Simulation summary

r²SCAN+D3(BJ)-ATM predicts that the (010) surface of CuCd2GaS4 (space group Cm) (9.7 Å film) has an electron affinity of 4.0 eV.
DFT-r2SCAN gives the (110) surface of ZrNiCuAl (space group F-43m) (4.3 Å film) an electron affinity of 3.8 eV.
DFT-PBEsol gives LaOH (11-20) (space group R-3m, no. 166) (8.0 Å thin film) an electron affinity of 1.3 eV.
DFT-HSE06 predicts that a film, in (001) orientation, of silver nickel oxide (AgNiO2) (thickness ≈ 7 Å, indices referred to the ordered cell) (remark: doubtful) has an electron affinity of 4.8 eV.